Computed values

Q: What does B3LYP give for V_As^{×} (next to 2 Al and 2 Ga) in GaAl5P4As2 in #8 (36-atom cell) (remark: doubtful)?
A: The net spin magnetization integrated over the cell is 1 μB.

Task: estimate the r2SCANh result for a neutral Sr vacancy in SrPb3Te4 in Cmmm (32-atom cell) (remark: doubtful).
Answer: net spin magnetization integrated over the cell 0.250 μB and max. atomic spin moment m_s 0.097 μB

Task: estimate the PBEsol result for Zn substituting for Li in LiFeCl4 in I-4 (1 in 5).
Answer: net spin magnetization integrated over the cell 24 μB and max. atomic spin moment m_s 3.659 μB

Q: What does r2SCAN+rVV10 give for H_O (site 7 of 7) in Zn3Mo2O9 in #11 (1 in 18)?
A: The net spin magnetization integrated over the cell is 1 μB.

Q: What does PBEsol+SOC give for As_Gd^{×} in GdZnAsO in #129 (32-atom cell) (remark: doubtful)?
A: The net spin magnetization integrated over the cell is 48.68 μB, the max. atomic spin moment m_s is 6.717 μB and the maximum absolute m_orb over all atomic sites is 0.041 μB.

Task: estimate the r²SCAN result for As substituting for S (site 5 of 8) in Mg3Zn5S8 in P3m1 (1 in 24).
Answer: net spin magnetization integrated over the cell 1 μB and max. atomic spin moment m_s 0.424 μB

Task: estimate the PBEsol result for P_S^{×} in a sheet of Ag2CdP2S6 (33-atom cell) (remark: doubtful).
Answer: net spin magnetization integrated over the cell 0.494 μB and max. atomic spin moment m_s 0.101 μB

Q: What does PBEsol give for Li_i^{×} in TiPtSi in #62 (24-atom cell) (remark: doubtful)?
A: The net spin magnetization integrated over the cell is 0.262 μB and the max. atomic spin moment m_s is 0.051 μB.

Task: estimate the AM05 result for Sr_Na in cubic NaO3Cl (1 in 8).
Answer: net spin magnetization integrated over the cell 0.999 μB and max. atomic spin moment m_s 0.089 μB

Q: What does SOGGA give for N_O (site 1 of 3) in CsNbP2O8 in #12 (1 in 24)?
A: The net spin magnetization integrated over the cell is 1 μB and the max. atomic spin moment m_s is 0.431 μB.

Task: estimate the r2SCAN+D3(BJ)-ATM result for Mo substituting for Ta in M-YTaO4 in C2/c (25% Mo).
Answer: net spin magnetization integrated over the cell 1 μB and max. atomic spin moment m_s 0.546 μB

Task: estimate the PBEsol result for V_Ca^{×} in a sheet of Sr2CaI6 (45-atom cell).
Answer: net spin magnetization integrated over the cell 2 μB and max. atomic spin moment m_s 0.396 μB